We ran TASK on V_O near the SiO<sub>2</sub>/4H-SiC interface, polar (0001) and (000-1) faces (5.3 Å into the amorphous SiO2 from interface 2, the C face, (000-1), of 4H-SiC against SiO2, at a site bonded to 2 Si) (remark: one site in one model; shallow levels aren't counted) and found that its energetically favored charge state across the whole 4H-SiC bandgap is 0.00 e.